HSE06 ΔSCF on r²SCAN+rVV10 geometries predicts that a surface Y atom (bonded to 5 O, and to Cl of the adsorbate; 1.2 Å below the adsorbate-free surface's top heavy atom) beside reacted HfCl4 (split into Cl3Hf (on O and Y) and Cl (on Y)) on hydroxylated (111)-oriented slab of bixbyite Y<sub>2</sub>O<sub>3</sub> with 3.1 bridged OH groups per nm² (surface coverage 0.52 nm⁻²) (remark: its lab check passed, but had no case like this; its calibration, in a metal, may not carry over; other products may be lower; less sure for a transition metal in a compound) has a core-level Y 3d5/2 binding energy (from the vacuum level of the adsorbate-free surface, calibrated to one measured line) of 160.17 eV. LAK on r²SCAN geometries predicts that an O atom (bonded to 3 In and 1 Ga at 1.96 to 2.25 Å) in amorphous In-Ga-Zn oxide (In:Ga:Zn = 3:2:1) (defect-free, quenched sample 4) (remark: such values missed their lab check; a learned potential made the glass) has a quadrupole coupling C_Q of ¹⁷O of 3.73 MHz. HSE06 on r²SCAN geometries gives interstitial Be at the perfect 60° dislocation in Si (Fd-3m) (Burgers vector 1/2⟨110⟩, line along ⟨110⟩, glide plane (111), core structure: glide set, with a 5/7 ring and its core atoms paired along the line, one defect per 15.4 Å of line) (remark: not checked against measurements) a most stable charge state (at the core, Fermi level at mid-gap) of 0.00 e, a most stable charge state (in the bulk, Fermi level at mid-gap) of 1 e, a transition level above the bulk valence band (+2/+1, in the bulk) of 0.42 eV and a transition level above the bulk valence band (+1/0, in the bulk) of 0.89 eV. r²SCAN+rVV10//rev-vdW-DF2 gives the reaction Co(iPr-amd)2(g) + 2 SiH4(g) → CoSi2(s) + 2 HiPr-amd(g) + 3 H2(g) (HiPr-amd: N,N'-diisopropylacetamidine, iPr-amd: N,N'-diisopropylacetamidinate) (remark: this method missed its lab check, putting depositions too far uphill) an electronic reaction energy of -2.99 eV, a reaction free energy with each gas at 1 bar (200 °C) of -4.15 eV, a reaction free energy with each gas at 1 bar (300 °C) of -4.40 eV and a reaction free energy with each gas at 1 bar (400 °C) of -4.66 eV. HSE06 at r²SCAN's lattice gives the indium-fluorine pair (In<sub>Ga</sub>–F<sub>i</sub>) in α-GaN (charge -1, Cs symmetry, local vibrational mode: the 2nd highest of 7 found about its light atoms, mostly of atoms other than the defect's F) (remark: further local modes may be missing) a harmonic wavenumber of 824 cm-1. rev-vdW-DF2 gives N<sub>2</sub>H<sub>4</sub>* + I* -> NH<sub>2</sub>NH* + HI* on Cu (111) (remark: this method missed its lab check; the path's real top is probably higher; a lower minimum lies just before the saddle; only an estimate, as no saddle converged) an activation barrier from the separately adsorbed reactants of 1.74 eV. HISS + transition-state theory with a kT/h prefactor predicts that a regular zinc–oxygen bond near the interface of amorphous Al<sub>2</sub>O<sub>3</sub> on ZnO(11-20) (0.1 Å into the ZnO from interface 1, total charge 0, reaction: Zn-O + H2 → Zn-H + H-O) (remark: one path at one site in one model; not checked against measurements) has a log10 of the zero-point-corrected reverse rate per second (at 125 °C) of 8.1 and a log10 of the zero-point-corrected reverse rate per second (at 400 °C) of 10.3. HSE06 ΔSCF on r²SCAN+rVV10 geometries gives a surface N atom (bonded to 2 Si, and to C of the adsorbate; 0.2 Å below the adsorbate-free surface's top heavy atom) beside reacted dicobalt hexacarbonyl tert-butylacetylene (split into C12H9Co2O6 (on N and Si) and H (on N)) on bare (0001) face of beta-Si<sub>3</sub>N<sub>4</sub> (surface coverage 0.67 nm⁻²) (remark: its lab check passed, but had no case like this; the surface is metastable, as it has a lower form; other products may be lower) a core-level N 1s binding energy (from the vacuum level of the adsorbate-free surface, calibrated to one measured line) of 404.04 eV and a core-level N 1s binding-energy shift (relative to the substrate's own line) of 1.38 eV. r²SCAN molecular dynamics gives one impact of a neutral 50 eV Ar atom on uncovered W(110) substrate (polar angle of incidence 75°, impact parameters of 1.83 Å and 1.43 Å with respect to two first-layer W atoms, surface temperature 0 K, depth counted downward from the top host atom) (remark: one trajectory, not a mean) a distance from the projectile to its nearest atom (at 153.4 fs) of 4.60 Å. PBE0-D3(BJ)/SMD//B3LYP-D4 gives the aqueous cleavage of the Si-O bond of SiF3-OAl(OH)3⁻ (a cluster model of a silicate of Al) by water (3 additional explicit water molecules, pure water, associative mechanism) (remark: this method missed its lab check; the change with temperature is unreliable; the metal has fewer neighbors than in many solids, so may react far more easily than its film; the metal may hold too few waters; forms with a further bridge, which can be much lower, were left out) a log10 of the Eyring rate per bond in s⁻¹ (80 °C, in pure water) of 3.5 and a log10 of the Eyring rate per bond in s⁻¹ (160 °C, in pure water) of 3.3. PW6B95-D3(BJ)//ωB97X-D3(BJ) predicts that the gas-phase silylation Sc(Me-amd)Cp2 + SiH4 → Sc(Me-amd)(SiH3)Cp + CpH (Me-amd: N,N'-dimethylacetamidinate) (remark: not checked against measurements) has a reaction enthalpy at 298 K of 189.0 kJ/mol. r²SCAN on r²SCAN+rVV10 geometries predicts that the reaction Hf-O + HCl → Hf-Cl + H-O of one molecule with one Hf-O bond in a-Hf<sub>2</sub>Si<sub>2</sub>O<sub>5</sub>N<sub>2</sub> (one bond chosen as representative, 1.97 Å long, coordination 4 O + 2 N at the attacked Hf and 2 Hf at the leaving O, angle at that O 132°) (remark: the same calculation in r2SCAN+rVV10 missed its lab check on reaction energies; a learned potential made the glass; other bonds change too; the search is unsure in glasses with a metal; the molecule falls apart with no barrier; the attacked bond doesn't fully break) has a reaction energy (from the free gas and the empty glass, negative if favourable) of 0.73 eV. CCSD(T)//ωB97X-D3(BJ) predicts that the gas-phase protolysis RuHCl3 + H2 → RuH2Cl2 + HCl (remark: the same calculation in ωB97M-V missed its lab check on activation energies; a ground state's spin is unsure; its basis overbinds saddles with such heavy atoms, so the barrier is probably too low) has an activation enthalpy at 298 K (from separated reactants, singlet path) of 56.6 kJ/mol. DFT (r2SCAN) predicts that a single N atom inserted into amorphous Ta<sub>75</sub>Si<sub>25</sub> (single model cell, deepest site, distances to Ta of 2.09, 2.11, 2.17, 2.18, 2.26, 2.26 Å) (remark: a learned potential made the glass) has a Bader charge of N of -1.74 e, a rough partial volume of N of 4.6 Å³ and a largest displacement of a host atom (one of Ta) of 0.44 Å. one-shot HSE06 on r²SCAN+rVV10 orbitals and geometries gives a free-standing (101) slab of tetragonal (P42/nmc) ZrO<sub>2</sub> with 6 cation layers (indexed in a 3.6 × 3.6 × 5.2 Å basis, double-sided H<sub>2</sub>O adsorption, 2 per side per 45 Å² cell) (remark: the same calculation in r2SCAN+rVV10 missed its lab check) a surface energy (mean of both faces, relative to the crystal and free H2O at 0 K) of 0.3 J/m² and an energy change from the bare film (per H2O taken up, negative if favorable) of -1.222 eV. r²SCAN-D4//ωB97X-D3(BJ) predicts that the product complex of the gas-phase ligand exchange SiF3CH2CH3 + Zn(C2H5)2 → SiF2(CH2CH3)2 + Zn(C2H5)F (singlet) (remark: not checked against measurements) has an enthalpy at 298 K relative to the separated reactants of -6.4 kJ/mol. ωB97M-V//ωB97X-D3(BJ) predicts that the reactant complex of the gas-phase abstraction Ir(Me-amd)(CO)2 + CH3 → Ir(CH3NC(CH3)NCH2)(CO)2 + CH4 (doublet; Me-amd: N,N'-dimethylacetamidinate) (remark: not checked against measurements) has an enthalpy at 298 K relative to the separated reactants of -6.6 kJ/mol. RPBE predicts that diffusion of the Si vacancy along the coincidence interface of tetragonal WSi2(110) with Ta-terminated WC-type TaN(0001) (coincidence-site match of 4:9 surface cells, θ = 0.2°, TaN strain 3.1%, 2.3%) (remark: the same calculation in r2SCAN missed its lab check; an idealized interface) has a segregation energy from the same defect in bulk WSi2 (negative if bound) of -0.78 eV. r²SCAN+rVV10 predicts that the band of the rock of CH3 bonded to C (mixed with the rock of CH2 bonded to C and Ru; the higher in wavenumber of 2 such; one mode per cell) at the reacting site after the step O-H* + Ru(EtCp)(dmpd) → O-Ru(dmpd)* + EtCpH (dmpd = 2,4-dimethylpentadienyl) on (101)-oriented alpha-cristobalite SiO<sub>2</sub> with 4.9 Q3 Si-OH surface sites per nm² (1.6 nm² surface cell) (remark: the product may have lower forms) has a share of the named motion in the band of 31 %. DFT (r2SCAN) predicts that a single interstitial Ir atom in a-Y<sub>2</sub>Si<sub>2</sub>O<sub>7</sub> (total charge +1, E<sub>F</sub> halfway between the band edges, sample mean over cells with the metal at each cell's lowest-energy site) (remark: not checked against measurements; a learned potential made the glass; the glass settled further in some cells) has a solution energy (against bulk Ir) of 3.40 eV and a solution energy (against a free Ir atom) of -3.71 eV. optB86b-vdW predicts that CdI<sub>2</sub>-type ZnBr<sub>2</sub> on PtSe<sub>2</sub> in antiparallel AbC AcB stacking (stacking sequence read from the bottom up, capital letters denote anions, lattice-matched by strain) (remark: not checked against measurements) has a valence band maximum relative to the vacuum above of -5.610 eV and a conduction band minimum relative to the vacuum above of -4.253 eV. DFT (PBEsol) predicts that the band of the skeletal bend at O bonded to Al, C and Ga (mixed with the Al-O stretch of O bonded to Al, C and Ga; one mode per cell) at the reacting site before the step O-AlMe(OiPr)* + H2O → O-Al(OH)(OiPr)* + CH4 (earlier: AlMe2(OiPr) monomer binds at O-H and loses Me as CH4) on amorphous InGaZnO4 with 6.9 OH per nm² (1.2 nm² cell) (remark: such values missed their lab check in r2SCAN+rVV10; one small patch, and a learned potential made the glass) has a harmonic wavenumber of 619 cm-1. DFT (r2SCAN) gives an O atom (bonded to 2 Ga and 1 Zn; 3.05 Å from the defect) at an O vacancy holding one H (charge +1; as H on metal; the missing O was bonded to 3 Ga; nearest metals Ga at 1.9 Å, Ga at 2.4 Å, Ga at 2.8 Å, Zn at 2.9 Å and Zn at 3.4 Å) in a-Ga-Zn-O (cation ratio Ga:Zn = 1:1) (remark: not checked against measurements; a learned potential made the glass; without the cell's charged background, about 0.2 eV higher per unit of positive charge; with the core hole its sign may differ) an initial-state O 1s binding-energy shift (relative to its element's mean in the defect-free film) of 0.43 eV and an initial-state O 1s binding-energy shift (relative to the same atom without the defect) of 0.23 eV. r²SCAN+rVV10 on r²SCAN geometries predicts that an extra Rh atom in amorphous SiO2 of ordinary density, built by bond switching (charge -1, Fermi level at mid-gap, mean over cells' lowest sites) (remark: not checked against measurements; the glass is a bond-switching model) has a solution energy (against bulk Rh) of 5.29 eV and a solution energy (against a free Rh atom) of -0.50 eV.